Hf5Ge2Si2 [Cmce]; r²SCAN; density of states at the Fermi energy: 0.58 per eV per atom
tetragonal Ba2Bi [I4/mmm, tetragonal]; r2SCAN+rVV10; density of states at the Fermi energy: 0.41 per eV per atom
tetragonal Cu6Mg2P5 [I4/mmm, tetragonal]; r²SCAN; density of states at the Fermi energy: 0.23 per eV per atom
monoclinic Ge4Ni5Sr2 [C2/m, monoclinic]; r²SCAN; density of states at the Fermi energy: 0.50 per eV per atom
Ni2Pd6Au3 [P-1]; r²SCAN; density of states at the Fermi energy: 0.59 per eV per atom
orthorhombic Au4Ca3Ga4 [Immm, orthorhombic]; r²SCAN; density of states at the Fermi energy: 0.37 per eV per atom
tetragonal HfScZr [I4mm, tetragonal]; r²SCAN; density of states at the Fermi energy: 1.48 per eV per atom
monoclinic N6Sc2TaTi3 [C2/m, monoclinic]; r²SCAN; density of states at the Fermi energy: 0.31 per eV per atom
SrLa3Pt8 [R3m]; r²SCAN; density of states at the Fermi energy: 0.52 per eV per atom
Y3GeS2 [Immm]; r²SCAN; density of states at the Fermi energy: 0.26 per eV per atom
monoclinic B2La5N4O2 [C2/m, monoclinic]; r²SCAN; density of states at the Fermi energy: 0.22 per eV per atom
TiTc4Al [Cmmm]; r²SCAN; density of states at the Fermi energy: 0.38 per eV per atom